Calculated properties

## VCo₂Ga [P4/mmm], P4/mmm order with 33% unlike pairs
DFT (PBEsol) results
theoretical energy band gap: 0.00 eV

## Au₂GaSe₃ [Cc], on the lattice of Au2GaTe3
HSE06 hybrid DFT results
theoretical energy band gap: 0.00 eV

## CaPbSn₂Te₄ [P2/m]
HSE06 hybrid DFT results
theoretical energy band gap: 0.88 eV

## FeRh3Ni3 [I4mm], on the lattice of FeCo3Ni3
SCAN+rVV10 results
theoretical energy band gap: 0.00 eV

## CrTa₂CN₂ [I4/mmm]
HSE06 hybrid DFT results
theoretical energy band gap: 0.00 eV

## ZnSe [P6₃mc]
HSE06 hybrid DFT results
theoretical energy band gap: 2.52 eV
expt.: ZnSe (cubic (Td)): band gap 2.82 eV (single crystal, direct)

## NaAu₂As [Cmcm]
HSE06 hybrid DFT results
theoretical energy band gap: 0.31 eV

## Cd4OS3 [Pmn21]
LC-ωPBE results
theoretical energy band gap: 6.71 eV

## C₁₆H₂₂O₈ [P1̄], at 2 GPa
DD-r²SCANH results
theoretical energy band gap: 5.43 eV

## Pd₅S₅O₃ [Cm], on the lattice of Ni5S5O3
HSE06 hybrid DFT results
theoretical energy band gap: 0.00 eV

## HoCsSe₂ [R3̄m]
HISS results
theoretical energy band gap: 2.83 eV

## Fr₄NaAg₃S₄ [C2/m], at 1 GPa
HSEsol results
theoretical energy band gap: 2.53 eV